DFT results

[RPBE] germanium telluride (space group R3m), polar rhombohedral structure, in uniaxial strain normal to (10-10), lateral lattice held (remark: not checked against measurements; the functionals may not fail in the same way; the crystal gives way abruptly): ideal strength under uniaxial strain (first maximum of the true stress) = 1.65 GPa, critical engineering strain εc at peak tensile stress = 3.4 %
[DFT-PBEsol] ruthenium (space group Fm-3m), under uniaxial strain perpendicular to (100), in-plane lattice parameters fixed (remark: not checked against measurements; in r2SCAN an instability sets in before the peak): ideal strength under uniaxial strain (first maximum of the true stress) = 59.1 GPa, critical engineering strain εc at peak tensile stress = 27 %